Computed values

An O atom (bonded to 3 Ga and 1 Zn; 2.97 Å from the defect) at an O vacancy holding one H (charge -1; as H on metal; the missing O was bonded to 1 In, 2 Ga and 1 Zn; nearest metals Zn at 2.1 Å, In at 2.2 Å, Ga at 2.2 Å, Ga at 2.8 Å and Zn at 3.1 Å) in amorphous mixed oxide of indium, gallium and zinc in the atomic proportions 1:4:1 was studied in r2SCAN (remark: such values missed their lab check; a learned potential made the glass; it may ionize in a larger cell; metals trap two of the electrons, and in HSE06 such forms are almost never as stable as charge +1), where its C_Q(¹⁷O) equals -3.47 MHz and its η (EFG) equals 0.32.
Within r2SCAN, a Zn atom (bonded to 3 O and 1 H; to 4 O without the defect; 1.86 Å from the defect) at an O vacancy holding one H (charge +1; as H on metal; the missing O was bonded to 4 Zn; nearest metals Zn at 1.9 Å, Zn at 1.9 Å, Zn at 2.0 Å, Zn at 2.5 Å and Zn at 3.5 Å) in amorphous ternary oxide containing indium and zinc in a mole ratio of 1 to 2 (remark: not checked against measurements; a learned potential made the glass; without the cell's charged background, about 0.2 eV higher per unit of positive charge; with the core hole its sign may differ) is found to have a Zn 1s BE shift (initial state only) vs. mean Zn BE of the defect-free film of 1.02 eV and an initial-state chemical shift of the Zn 1s XPS binding energy from the same atom's defect-free value of 0.95 eV.
H in an interstitial position next to a B-for-Si substitution in HfSiO4 (hafnium orthosilicate) (space group I41/amd, No. 141) (charge 0, atom: B with 3 O at 1.39 to 1.41 Å, part of the defect) was studied in r2SCAN, where its ground-state q_Bader(B) equals 2.36 e.
Within ωB97X-D3(BJ), the gas-phase ligand exchange Cu(dmap)2 + BCl3 → Cu(dmap)Cl + BCl2OCH(CH2N(CH3)2)(CH3) (dmap: 1-dimethylamino-2-propoxide) is found to have a S(products) − S(reactants) at 298 K and 1 bar of 16.4 J/(mol K) and a ZPE correction to ΔH_rxn of 8.9 kJ mol⁻¹.